First-principles data

## diamond cubic Si (Fd-3m), Au on Si's site next to interstitial F, charge +1, spin 1/2, about Cs symmetry, nucleus: Si with 4 Si at 2.35 to 2.36 Å, 3.69 Å from the atom with the most spin, mean of 2 alike
r2SCAN on HSE06 geometries results
net spin within the atom's Voronoi cell: 0.022 electrons